DFT results

1. monoclinic Ba2SrAl2Sb4 (C2/m, #12): r2SCAN+rVV10 ΔE_hull 15 meV per atom, cohesive energy per atom 3.70 eV per atom, ρ_calc 4.99 g/cc, DFT+SOC formation energy -0.916 eV per atom